Calculated properties

Q: What does DFT-LDA give for a bilayer of MoSiGeN4 (N-Si-N-Mo-N-Ge-N from the bottom) in AbBcBbA AbBcBbA stacking (stacking listed bottom to top, anions in uppercase) (remark: not checked against measurements)?
A: The ΔE relative to AbBcBbA BcCaCcB stacking is 43.79 meV per unit cell, the d_int (distance between the layers' facing atomic planes) is 3.578 Å and the potential step ΔV (upper minus lower vacuum) is -1029.6 mV.